Simulation summary

carbon in Fd-3m, Ni on a lattice site, charge state +1, 1 unpaired electron; r2SCAN (remark: rough, as its spin state depends on the k-points; rough, as a distortion around the defect is nearly unstable); radial force constant of the shortest Ni–C pair 23.9 eV/Å²; radial force constant kr between Ni and each of the 2nd to 4th closest neighbouring C atoms 22.0 eV/Å²